Calculated properties

RPBE predicts that the (112̄1) surface plane of Tb-Pd-In compound TbPdIn (P6̄2m) has an adsorption energy of C by RPBE of 3.11 eV, an adsorption energy of CH3 by RPBE of 0.64 eV and an adsorption energy of C less that of CH3 by RPBE of 2.47 eV.
RPBE predicts that the (131) surface of LaNiGe2 (Cmcm) has an adsorption energy of C by RPBE of 3.01 eV.
RPBE predicts that the (111) surface of PdInGa (F-43m) (slab: large) has an adsorption energy of C by RPBE of 4.11 eV, an adsorption energy of CH3 by RPBE of 0.69 eV and an adsorption energy of C less that of CH3 by RPBE of 3.42 eV.
RPBE gives the (010) surface plane of Cr₃Nb₉S₁₆ (chromium niobium sulfide) (P2₁) an adsorption energy of C by RPBE of 1.60 eV.
RPBE predicts that the (001) surface of NbNi3 (Pmmn) (slab: large) has an adsorption energy of C by RPBE of 2.12 eV, an adsorption energy of O by RPBE of -0.75 eV and an adsorption energy of C less that of O by RPBE of 2.88 eV.
RPBE gives a (110)-oriented FeSi-type MnSi surface (slab: large) an adsorption energy of C by RPBE of 2.00 eV, an adsorption energy of O by RPBE of -0.66 eV and an adsorption energy of C less that of O by RPBE of 2.67 eV.
RPBE predicts that the (041) surface plane of Rh₅Ge₃ (rhodium germanide) (Pbam) has an adsorption energy of C by RPBE of 1.98 eV.
RPBE gives a (110)-oriented B2 BeNi surface an adsorption energy of C by RPBE of 2.17 eV, an adsorption energy of O by RPBE of -1.10 eV and an adsorption energy of C less that of O by RPBE of 3.26 eV.